Computed values

We ran DFT-PBE on KNaCdTe$_{2}$ in P$\bar{1}$, no. 2 and found that its mass density is 3.88 g/cm3 and its E$_{coh}$ is 2.30 eV/atom. We ran DFT-r2SCAN on LiTlCaO$_{3}$ in Imm2, no. 44 and found that its mass density is 6.52 g/cm3. When Na$_{2}$TeO$_{3}$ (sodium tellurite) in P6$_{3}$, no. 173 is calculated with DFT-r2SCAN, the mass density is 4.16 g/cm3 and the E$_{coh}$ is 3.73 eV/atom. We ran DFT-r2SCAN on Rb$_{3}$CuO$_{3}$ in P$\bar{6}$2m, no. 189 and found that its mass density is 4.20 g/cm3 and its E$_{coh}$ is 3.21 eV/atom. When Eu5Nb4VO20 in I41/a is calculated with DFT-r2SCAN, the mass density is 6.50 g/cm3, the energy above the convex hull of competing phases is 9 meV atom⁻¹ and the E$_{coh}$ is 6.38 eV/atom. When CdZnS2 in Pmc21 is calculated with r2SCAN+rVV10, the mass density is 4.56 g/cm3, the energy above the convex hull of competing phases is 12 meV atom⁻¹ and the E$_{coh}$ is 3.15 eV/atom. When Zr$_{2}$PtIn$_{8}$ in P4/mmm, no. 123 is calculated with DFT-r2SCAN, the mass density is 8.79 g/cm3, the energy above the convex hull of competing phases is 74 meV atom⁻¹, the E$_{coh}$ is 3.63 eV/atom and the electronic DOS g(E$_{F}$) is 0.37 per eV per atom. When CuCl4 in P21/c is calculated with DFT-r2SCAN, the mass density is 2.73 g/cm3, the energy above the convex hull of competing phases is 42 meV atom⁻¹ and the E$_{coh}$ is 2.27 eV/atom. We ran DFT-r2SCAN on Lu$_{3}$MgAu$_{2}$In$_{3}$ in P$\bar{6}$2m, no. 189 and found that its mass density is 10.69 g/cm3, its energy above the convex hull of competing phases is 44 meV atom⁻¹, its E$_{coh}$ is 3.82 eV/atom and its electronic DOS g(E$_{F}$) is 0.36 per eV per atom. When Hf$_{2}$MoGe$_{2}$ in P4/mbm, no. 127 is calculated with DFT-r2SCAN, the mass density is 11.45 g/cm3, the E$_{coh}$ is 5.89 eV/atom and the electronic DOS g(E$_{F}$) is 0.27 per eV per atom. When BaI2 in P-62m is calculated with DFT-PBE, the mass density is 5.03 g/cm3, the energy above the convex hull of competing phases is 15 meV atom⁻¹ and the E$_{coh}$ is 3.32 eV/atom. Measurements on BaI2 (Pnma) find a density of 5.15 g/cm³ (printed as specific gravity) and a cohesive energy of 237 kcal/mol, or 3.426 eV per atom. When CsRhO2 in C2/m is calculated with r2SCAN+rVV10, the mass density is 4.89 g/cm3, the E$_{coh}$ is 4.21 eV/atom and the electronic DOS g(E$_{F}$) is 0.063 per eV per atom.